Calculated properties

amorphous indium gallium zinc oxide with an atomic ratio of In:Ga:Zn = 2:1:2, Zn atom (bonded to 5 O at 1.95 to 2.46 Å), non-defective cell, melt-quench realization 4
functional: LAK on r2SCAN geometries
remark: such values missed their lab check; a learned potential made the glass
nuclear quadrupole coupling constant C_Q of ⁶⁷Zn: -21.6 MHz

4H-SiC, complex of As at the Si position and a vacant C site, 4H polytype, charge +1, on the C site with 4 Si at 1.88 to 1.90 Å and the Si site with 4 C at 1.89 to 1.90 Å, atom: Si with 3 C at 1.85 to 1.89 Å, 1.9 Å from the defect
functional: PBEsol ΔSCF on r2SCAN geometries
remark: such values missed their lab check; the frozen core may make Si's shifts 10 to 20% too large
ΔEB(Si 2p) relative to the same site in the perfect lattice: 0.27 eV
Si 2p XPS chemical shift vs. the mean of all silicon sites in the defect-free crystal: 0.25 eV

fluorinated α-Al2O3(0001), with 5.1 terminal F and 5.1 bridging F per nm², etch step *AlF2 + HF(g) → *AlF2-F + H (on 1 O) (HF splitting its H-F bond), lateral cell size: 1.37 nm²
functional: HSE06-D3(BJ)//r2SCAN+rVV10
remark: not checked against measurements
binding energy of the reactant to the surface (negative if bound): -0.74 eV

P21/c monoclinic HfO₂ with 6.25% Y and 3.12% Ti cation-site substitution and 1.56% compensating O-site vacancies, fully relaxed Hf₂₉Y₂TiO₆₃ supercell, one special quasi-random structure
functional: r2SCAN+rVV10
average Bader charge of Y: 2.24 e
average Bader charge of Hf: 2.72 e
average Bader charge of Ti: 2.31 e
average Bader charge of O: -1.36 e

zinc-blende BN, Zn at the B position, 1×10²⁰ cm⁻³ of defects in the -1 charge state, neglecting phonon-carrier scattering
functional: PBEsol (partly with r2SCAN force constants) + T-matrix and Boltzmann transport
remark: the same calculation in r2SCAN missed its lab check on dopants that give free carriers; the defect's scattering is probably a little low
average rate of phonon scattering by defects at 3 THz from bond-stiffness changes alone: 0.061 ns⁻¹
average rate of phonon scattering by defects at 4 THz from bond-stiffness changes alone: 0.20 ns⁻¹
average rate of phonon scattering by defects at 6 THz from bond-stiffness changes alone: 1.2 ns⁻¹
average rate of phonon scattering by defects at 8 THz from bond-stiffness changes alone: 5.7 ns⁻¹
average rate of phonon scattering by defects at 12 THz from bond-stiffness changes alone: 100 ns⁻¹
average rate of phonon scattering by defects at 16 THz from bond-stiffness changes alone: 120 ns⁻¹

BaMgGe in P4/nmm, #129, r²SCAN geometry
functional: r2SCAN with spin–orbit coupling + Boltzmann transport with a constant mean free path
remark: the same calculation in r2SCAN missed its lab check; its Fermi surface is small, so slight doping could change this greatly; the mean Hall coefficient's sign depends on the scattering that is assumed; so anisotropic that a polycrystal's value can lie far from the mean
ordinary Hall coefficient R0 at 295 K in a weak field parallel to a (negative for electron-like carriers): -20.1 ×10⁻¹⁰ m³/C
ordinary part of the weak-field Hall coefficient at 295 K for H//c (RH < 0 if electron-like): 50.0 ×10⁻¹⁰ m³/C
low-field ordinary Hall constant at 295 K, averaged over field directions (positive if hole-like): 3.25 ×10⁻¹⁰ m³/C

gaseous HfF2(NMe2)2, name: bis(dimethylamido)difluorohafnium
functional: binary-encounter-Bethe (BEB) theory on Hartree-Fock orbitals with an ωB97M-V threshold
remark: not checked against measurements; Hartree-Fock's electronic state may differ from DFT's
total electron ionization cross section at 10 eV: 0.292 Å²
total electron ionization cross section at 12 eV: 0.879 Å²
total electron ionization cross section at 15 eV: 2.02 Å²
total electron ionization cross section at 20 eV: 5.64 Å²
total electron ionization cross section at 30 eV: 12.0 Å²
total electron ionization cross section at 50 eV: 17.9 Å²

amorphous WO₃ with 4.1 OH/nm² (model of the native oxide on W), reaction O-H* + Hf(NMe2)4 → O-Hf(NMe2)3* + HNMe2 (Hf(NMe2)4 = tetrakis(dimethylamido)hafnium) at a full inhibitor layer of trimethoxy(propyl)silane (bound by Si(nPr)(OMe)3 + H* → SiC5H13O2* + CH4O; 2.0 per nm²), 1.46 nm² supercell, gas pressure 10 Pa
functional: transition-state theory on r2SCAN+rVV10
remark: not checked against measurements; from a constrained structure, not a true saddle; its electronic state is in doubt; one patch of a glass that a learned potential made; with estimated vibrations
log10 of the net rate per site in s⁻¹ at 150 °C, ignoring competing reactions: -10.8
log10 of the net rate per site in s⁻¹ at 250 °C, ignoring competing reactions: -9.8
log10 of the net rate per site in s⁻¹ at 350 °C, ignoring competing reactions: -9.1

Si in P6₃/mmc, #194, extrinsic (extra-plane) stacking fault on (0001)
functional: HSE06 on r2SCAN geometries
remark: not checked against measurements
planar fault energy: -101 mJ/m²

Ca-doped wurtzite ZnO with Ca on 8.33% of cation sites, (0001)-oriented film at -1% biaxial strain, single Zn₄₄Ca₄O₄₈ special quasirandom structure
functional: LDA
remark: not checked against measurements
low-frequency dielectric constant for E ⊥ c, clamped cell: 8.87
static dielectric constant along c at fixed strain: 9.74

a-InGaZnO₄ (low density, 4.75 g/cc), Ga atom (bonded to 4 O at 1.82 to 1.91 Å), non-defective cell, melt-quench realization 6
functional: r2SCAN
remark: such values missed their lab check; a learned potential made the glass
NQCC C_Q for Ga-71: 16.8 MHz
EFG asymmetry parameter η: 0.42

wurtzite GaN in P63mc, Al on Ga's site next to interstitial H, in its lowest form at each charge
functional: HSE06
remark: not checked against measurements
charge-state transition level (+1/−1) referenced to the VBM: 2.77 eV
pressure derivative of the (+1/-1) level position above the valence-band maximum: -11 meV/GPa
linear pressure coefficient of E_CBM − ε(+1/-1): 49 meV/GPa

P_Se substitutional impurity in unsupported Janus monolayer WSSe with 2H structure
functional: HSE06
remark: such sites, shapes and spins missed their lab check
total spin moment, charge state +1: 0.0 μ_B
nearest-neighbor distance of the P atom (to W) in the +1 charge state: 2.41 Å
Bader charge of the P atom in charge state +1: -0.58 e
total spin moment, charge state 0: 1 μ_B
nearest-neighbor distance of the P atom (to W) in the 0 charge state: 2.38 Å
Bader charge of the P atom in charge state 0: -0.57 e

SiO₂(101) (α-cristobalite, single SiOH: 4.9 nm⁻²), Zn atom (bonded to 2 Cl, and to 2 O of the surface) of intact adsorbed ZnCl2, at a coverage of 0.61/nm²
functional: PBEsol ΔSCF on r2SCAN+rVV10 geometries
remark: its lab check passed, but had no case like this; its calibration, in a metal, may not carry over
Zn 2p3/2 core-electron binding energy (CEBE) from the adsorbate-free substrate's vacuum level on a scale anchored to one measured line: 1028.19 eV

AlN(10-10), with one F on each top Al and one H on each top N, etch step *AlF + *NH + HF(g) → *AlF-F + *NH-H (HF splitting its H-F bond over AlF and NH), 0.93 nm² cell
functional: HSE06-D3(BJ)//r2SCAN+rVV10
remark: not checked against measurements
E_act (adsorbed reactants → TS): 1.82 eV
E(TS) − E(separated reactants): 1.34 eV
activation energy of the reverse reaction: 0.33 eV

clean anatase-TiO₂(101) slab, O atom (in C5HF6O2; bonded to C, and to Ti of the surface; one of 2 alike) of reacted hexafluoroacetylacetone (enol) (split into C5HF6O2 (on Ti) and H (on O)), at a coverage of 0.86/nm²
functional: r2SCAN ΔSCF on r2SCAN+rVV10 geometries
remark: its lab check passed, but had no case like this; other products may be lower
O 1s core-electron binding energy (CEBE) from the adsorbate-free substrate's vacuum level on a scale anchored to one measured line: 537.36 eV
O 1s core-level shift with respect to the substrate line: 1.78 eV
O 1s XPS shift due to initial-state effects, measured from the substrate's own peak: 0.71 eV
ΔBE_final(O 1s) vs. substrate peak: 1.07 eV

m-ZrO₂, Cu at the Zr position, charge 0, spin 1/2, about C1 symmetry, nucleus: O with 3 Zr at 2.08 to 2.18 Å and 1 O at 2.38 Å, 2.38 Å from the atom with the most spin
functional: HSE06
isotropic hyperfine parameter a for ¹⁷O: -33.7 MHz
¹⁷O dipolar hyperfine coupling T (A∥ = a_iso + 2T): -28.4 MHz
e²qQ/h for ¹⁷O: -2.21 MHz
EFG asymmetry parameter η: 0.42
atomic spin population (Voronoi partitioning): 0.167 electrons
spin-up minus spin-down s occupation in the atom's PAW sphere: 0.005 electrons

monoclinic HfO₂, La at the Hf position, 1×10²⁰ cm⁻³ of defects in the -1 charge state, neglecting phonon-carrier scattering
functional: HSE06 (partly with r2SCAN force constants) + T-matrix and Boltzmann transport
remark: the same calculation in r2SCAN missed its lab check on dopants that give free carriers; the defect's scattering is probably a little low; the host's anharmonic force constants fit less well than usual
mean defect-induced phonon scattering rate at 1.5 THz: 4.2 ns⁻¹
mean defect-induced phonon scattering rate at 2 THz: 15 ns⁻¹
mean defect-induced phonon scattering rate at 3 THz: 58 ns⁻¹
mean defect-induced phonon scattering rate at 4 THz: 65 ns⁻¹
mean defect-induced phonon scattering rate at 6 THz: 71 ns⁻¹
mean defect-induced phonon scattering rate at 8 THz: 110 ns⁻¹

clean Ru(0001), ordered monolayer of the phosphonic acid C11H26NO3P (R-PO(OH)2 → RPO3H* + ½ H2, R = 11-aminoundecyl), 4.54 molecules per square nanometre, with 2 in the computational cell
functional: rev-vdW-DF2
remark: this kind of calculation missed its lab check
monolayer thickness (top atom of the uncoated surface to top atom of the molecules, excluding H): 14.8 Å

hcp Ru(0001) / 14.7 O atoms per nm² / CsCl-type NiAl(110) junction, bottom layer first, 13 lower to 7 upper surface cells, strain at most 1.1%, close-packed rows parallel
functional: LDA + Landauer transport
remark: the same calculation in r2SCAN missed its lab check on sharp joins of pure metals; an idealized interface; its magnetic state is unsure; a lower structure may exist
areal resistance: 2.70 fΩ m²
mean reflection coefficient for electrons arriving from the bottom Ru layer: 83.0 %
R̄ for electrons incident from the upper NiAl: 72.2 %
ballistic Landauer conductance per unit area: 0.2874 ×10¹⁵ S/m²

Au adatom on free-standing single-layer 1H-MoS₂ containing three empty S columns about one ring
functional: RPBE on r2SCAN+rVV10 geometries
remark: the same calculation in r2SCAN+rVV10 missed its lab check
depth of the deepest binding site below the free-atom energy (positive if bound): 3.06 eV
penetration transition-state energy vs. free atom: -1.12 eV
energy at the most stable site relative to an adatom on the pristine sheet: -2.73 eV
transition-state energy for passing through the sheet, relative to an adatom on the pristine sheet: -0.79 eV

ligand redistribution Ti(CH₃)Cl₃(g) + SiH₂Cl₂(g) → TiCl₄(g) + SiH₂ClCH₃(g)
functional: CCSD(T)//ωB97X-D3(BJ)
remark: not checked against measurements; its basis overbinds saddles with such heavy atoms, so the barrier is probably too low
enthalpy of activation at 298 K (singlet pathway, from separated reactants): 110.9 kJ/mol

the aqueous reaction HF + SiCl(OSiH3)3 → SiFCl(OSiH3)2 + SiH3(OH), undissociated molecules at 1 mol/L in pure water, no explicit solvent
functional: r2SCAN-D4/SMD//B3LYP-D4
remark: checked against only a few measurements; the continuum hydrates HF too weakly
G(products) − G(reactants) at 25 °C: -22.8 kJ/mol

Si-rich a-SiN:H with 13 at.% H (Si₅₂N₅₆H₁₆ model), reaction Si-Si + H2O → Si-OH + H-Si of one molecule with one Si-Si bond, at one 2.26 Å Si–Si bond selected for a low-lying TS, attacked centre linked to 3 N and 1 Si, leaving centre to 3 N and 1 Si with its back bonds at 96°, 109° and 122° to that bond
functional: PBE0-D3(BJ) on r2SCAN+rVV10 geometries
remark: the glass is a bond-switching model; the highest of 2 saddles
calculated transition-state band gap at Γ: 3.88 eV